Crystal & Space group & System & Functional & Result \\
\hline
β-InGaO3 & - & (001) biaxial strain, ε = -1.6% & PBEsol & longest distance from O to its first shell of neighbours 1.868 Å; strain normal to the (001) plane 1.208 % \\
Ga3AlO6 & Cm & (001) biaxial strain, ε = +3% & PBEsol & longest distance from O to its first shell of neighbours 2.108 Å; strain normal to the (001) plane -1.679 % \\
KLaTi2O6 & Amm2 & - & PBE & longest distance from O to its first shell of neighbours 2.079 Å \\
Ti3SiO8 & C2/m & -1% biaxial strain in the (001) plane & PBEsol & longest distance from O to its first shell of neighbours 1.979 Å; strain normal to the (001) plane 1.151 % \\
LaHfNO2 & I212121 & - & r²SCAN & longest distance from O to its first shell of neighbours 2.174 Å \\
MoCrO4 & Cmm2 & - & PBE & longest distance from O to its first shell of neighbours 2.009 Å \\
Sn3SiO8 & Cmmm & [001] axis strained uniaxially by +1% & PBE & longest distance from O to its first shell of neighbours 2.078 Å; mean transverse strain -0.347 % \\
tantalum pentoxide & C2/m & [010] axis strained uniaxially by -0.8% & PBEsol & longest distance from O to its first shell of neighbours 2.068 Å; mean transverse strain 0.786 % \\
orthorhombic perovskite potassium niobate & - & (100) biaxial strain, ε = -0.75% & PBEsol & longest distance from O to its first shell of neighbours 1.994 Å; strain normal to the (100) plane 0.377 % \\
HfTi3O8 & P2 & [001] axis strained uniaxially by -2% & PBEsol & longest distance from O to its first shell of neighbours 2.168 Å; mean transverse strain 0.654 % \\
monoclinic lanthanum tantalate & - & [100] axis strained uniaxially by -1.5% & PBEsol & longest distance from O to its first shell of neighbours 2.043 Å; mean transverse strain 0.307 % \\
BaSrTa2O6 & Amm2 & +0.8% uniaxial strain along [100] & PBE & longest distance from O to its first shell of neighbours 2.113 Å; mean transverse strain -0.251 % \\
MgSn5O6 & Cm & at 20 GPa & r2SCAN+D3(BJ) & longest distance from O to its first shell of neighbours 2.155 Å; change in volume -21.70 % \\
Mg4ZrTiO8 & C2/m & [001] axis strained uniaxially by +3% & PBEsol & longest distance from O to its first shell of neighbours 2.122 Å; mean transverse strain -0.863 % \\
CuBiO2 & Immm & (010) biaxial strain, ε = -1.5% & r²SCAN & longest distance from O to its first shell of neighbours 1.810 Å; strain normal to the (010) plane 0.779 % \\
alpha-AuO2F6 & - & under 4.5 GPa pressure & r2SCAN+D3(BJ) & longest distance from O to its first shell of neighbours 1.163 Å; change in volume -11.05 % \\